Computed values

Compound; Space group; experiment; Method; R2SCAN gap with the coupling [eV]
Ca₃PI₃; I4₁32; -; r²SCAN + SOC; 2.35
Ba₂Cu₂S₃; C2/m; -; r²SCAN + SOC; 0.68
C11H20AuClN2; C2/c; -; r²SCAN + SOC; 4.30
BaAg2SnSe4; Ama2; BaAg2SnSe4 (orthorhombic, I222): band gap 1.42 eV; r²SCAN + SOC; 1.03
Tl2SrPbO6; R3; -; r²SCAN + SOC; 0.34
HfP₂O₆Cl₂; P-3m1; -; r²SCAN + SOC; 5.14
Rh₂S₂BrCl; Cm; -; r²SCAN + SOC; 0.96
Na₂ReH₉; Pnma; -; r²SCAN + SOC; 5.40